DFT results

InGaZnO4 (amorphous), In atom (with a share of the trapped electrons; neighbours O at 2.13, 2.15, 2.24, 2.31 and 2.52 Å; nearest metal In at 2.87 Å; 5.05 Å from the defect) at interstitial H (charge -1; as a hydroxyl; nearest metals Ga at 2.4 Å, Ga at 2.4 Å, Zn at 2.6 Å, Zn at 3.1 Å and Zn at 3.1 Å)
functional: LAK on r²SCAN geometries
remark: such values missed their lab check, which had only other elements; a learned potential made the glass; metals trap two of the electrons, and in HSE06 such forms are almost never as stable as charge +1; includes a lasting rearrangement of the glass
quadrupole coupling constant C_Q of ¹¹⁵In: -266 MHz
EFG tensor asymmetry: 0.26

alpha-cristobalite SiO2 (101) surface, single silanol coverage 4.9 /nm², reaction O-H* + SiHCl3 → O-SiHCl2* + HCl (first ligand exchange), surface cell area 1.63 nm²
functional: rev-vdW-DF2//r²SCAN+rVV10
remark: r2SCAN+rVV10 missed its lab check on barriers
E_a from the adsorbed state: 0.79 eV
transition-state energy relative to the separated reactants: 0.41 eV
activation energy of the reverse reaction starting from the adsorbed products: 1.12 eV
overall energy barrier including desorption (largest rise from any state to a later one): 0.79 eV

a-Si3N4 surface bearing 4.3 NH2 groups and 4.3 NH groups per nm², reaction NH2* + toluidine → C7H8N* + NH3 (toluidine = p-toluidine), A = 1.16 nm², P = 10 Pa
functional: transition-state theory on r²SCAN+rVV10
remark: this method missed its lab check on sticking probabilities; crowded by its periodic images; its edge-sharing tetrahedra may be unusually reactive; one patch of a glass that a learned potential made; the slab has a lower form; with estimated vibrations
log10 of the attempt frequency for reaction from the adsorbed state in s⁻¹ at 250 °C: 12.0
log10 of the rate constant from the adsorbed state in s⁻¹ at 250 °C: -5.5

gaseous vtms, vtms: vinyltrimethylsilane, SiC5H12
functional: PBE0-D3(BJ)
dipole moment μ: 0.17 D
HOMO energy level: -7.61 eV
calculated HOMO-LUMO gap: 7.38 eV
zero-point energy, E_ZPE: 402.2 kJ mol⁻¹
standard molar entropy at 298 K: 394 J/(mol K)

5-layer stack of MoS2 in AbA CaC BcB CbC BcB stacking, stacking listed bottom to top, anions in uppercase
functional: rev-vdW-DF2
remark: not checked against measurements
in-plane lattice parameter a constrained to the monolayer value: 3.163 Å
interlayer E_bind (per interface): 22.71 meV/Å²
change in electrostatic potential from the bottom vacuum to the top vacuum: 126.1 mV
vertical 2D polarization (up is positive): 1.117 pC/m

aqueous conversion of [Hg(NO3)(H2O)5]⁺ (octahedral, singlet, ligand bound by 1 O) to [Hg(NO3)(H2O)3]⁺ (trigonal bipyramidal, singlet, ligand bound by 2 O), balanced by liquid water; ligand, in any protonation state: nitrate
functional: PBE0-D3(BJ)/SMD//B3LYP-D4 with no outer waters
remark: not checked against measurements
standard-state Gibbs free energy change (25 °C): -2.1 kJ mol⁻¹

gaseous Al(SiMe3)Cl⁺, singlet, rearranged, cation of: chloro(trimethylsilyl)aluminium
functional: ωB97X-D3(BJ)
Al–Si distance: 3.607 Å
Al–Cl distance: 2.422 Å

B-tantalum pentoxide, P substitutional on O (P_O), occupying 8f with 2 Ta neighbours at an average 1.92 Å
functional: DFT-HSE06
remark: a lower state may be missing; not checked against measurements
highest stable charge state: 7 e
lowest stable net charge: -1 e

Rh2Si (Pnma), at stoichiometry
functional: PBEsol + transition-state theory with r²SCAN vibrations
remark: the same calculation in r2SCAN missed its lab check on diffusion in compounds; a lower path may exist
Arrhenius activation energy of the c-axis mass-transport diffusion coefficient of Rh (not the tracer coefficient) at 300 °C: 3.21 eV
lg D of Rh parallel to c at 100 °C, mass-transport diffusivity rather than tracer diffusivity, D in cm² s⁻¹: -44.0
lg D of Rh parallel to c at 300 °C, mass-transport diffusivity rather than tracer diffusivity, D in cm² s⁻¹: -28.8
lg D of Rh parallel to c at 400 °C, mass-transport diffusivity rather than tracer diffusivity, D in cm² s⁻¹: -24.7

3C-silicon carbide, Sb substitutional on Si (Sb_Si), growth conditions chosen to minimise the dopant's formation energy, chemical potentials of 0 eV (Sb) and -0.59 eV (Si) referenced to the elements
functional: r²SCAN with HSE06 band edges + a hydrogenic model with r²SCAN's band mass
remark: not checked against measurements
formation energy in the 0 charge state with the Fermi level at the valence band maximum: 3.60 eV

isolated neutral Be–Pd atom pair, lowest electronic state found, interaction energy divided by the bare nuclear Coulomb repulsion
functional: scalar-relativistic r²SCAN
remark: not checked against measurements
V(r)/[Z₁Z₂e²/(4πε₀r)] at a separation of 1.5 Å: -0.000495
V(r)/[Z₁Z₂e²/(4πε₀r)] at a separation of 1.6 Å: -0.00116

T-phase (P4mm) PbTiO3 (001) layer between two grounded Pt (001) contacts, 9 cation planes thick, ending in TiO2, fcc Pt strained to fit the film, abrupt single-domain model, planes counted from the interface that the polarization points away from
functional: r²SCAN+rVV10
remark: not checked against measurements
average atoms-in-molecules (AIM) charge per cation in cation layer 7: 2.30 e
average atoms-in-molecules (AIM) charge per cation in cation layer 8: 1.44 e
average atoms-in-molecules (AIM) charge per cation in cation layer 9: 2.13 e

initially clean rutile TiO2(110) with 2.6 adsorbed HBr molecules per nm², surface unit cell of 1.15 nm²
functional: HSE06//r²SCAN+rVV10
remark: sensitive to the slab's thickness
HOMO level of the slab's upper half relative to vacuum: -7.67 eV
LUMO energy of the top half of the slab with respect to the vacuum level: -5.18 eV

gaseous SiH3(CH2Ph)⁺, doublet, cation of: (benzyl)silane
functional: ωB97X-D3(BJ)
zero-point energy: 3.921 eV

amorphous In-Ga-Zn oxide (In:Ga:Zn = 10:1:1), O atom (bonded to 3 In; 3.95 Å from the defect) at interstitial H (charge +1; as a hydroxyl; nearest metals In at 2.6 Å, In at 2.7 Å, In at 2.8 Å, Ga at 3.0 Å and In at 3.2 Å)
functional: HSE06 on r²SCAN geometries
remark: such values missed their lab check; a learned potential made the glass
oxygen-17 quadrupolar coupling C_Q: 6.07 MHz

isolated Co atom on substrate-free 1H-MoSe2 single layer with two side-by-side through-thickness Se divacancies
functional: r²SCAN+rVV10
remark: not checked against measurements; assumes that the spin changes freely; leaving the opening costs more
E_b for penetration through the sheet, from the landing site: 1.66 eV
ΔE‡ for passage through the sheet from the most stable site: 1.72 eV